## needle-like strontium hafnium selenide [#62]
r2SCAN results
net moment: 0.00 μB per atom

## SnRu2Sc3Cs [#139]
PBEsol results
energy of formation: -0.43 eV per atom

## AcLaN2 [#7], without spin polarization
r2SCAN+rVV10 results
volume: 19.9 Å³ per atom

## AlIn5Cs6F18 [#164]
r2SCAN+rVV10 results
energy of formation: -2.91 eV per atom

## Cd2Nd2Ba2H [#82]
r2SCAN+rVV10 results
remark: 4f moments left out; the magnetic order is undecided
net moment: 0.16 μB per atom

## ZrMgS3 [#148]
r2SCAN+rVV10 results
computed band gap: 1.86 eV

## Cd3SO4F4 [#147]
HSE06+D3 results
energy of formation: -1.86 eV per atom

## GaAg4Pt4 [#164]
r2SCAN results
bulk modulus: 148 GPa

## Ra3GaN3 [P4/mmm], (210) surface
r2SCAN results
surface energy: 0.40 J/m²

## ReZn16P7N24 [#6]
r2SCANh results
largest atomic moment: 0.71 μB
magnetisation: 0.05 T

## Ac2PS [#166]
r2SCAN results
volume: 29.9 Å³ per atom

## ZnCo [#51]
PBEsol results
density: 8.91 g/cm³
energy above competing phases: 80 meV/atom
states at Fermi level: 1.28 per eV per atom

## Ni3CaBaGe2 [#51]
r2SCAN results
density: 5.91 g/cm³
energy above competing phases: 45 meV/atom
cohesive energy: 4.13 eV/atom
states at Fermi level: 0.54 per eV per atom

## Cu31AuO48 [R3]
r2SCAN+U results
net moment: 0.00 μB per atom

## Al2CuRu (103) surface [#123]
r2SCAN results
work function: 4.54 eV

## RhVO4 (rhodium orthovanadate) [#63]
r2SCAN results
remark: no self-trapped carrier was found
electron self-trapping energy: 0.00 eV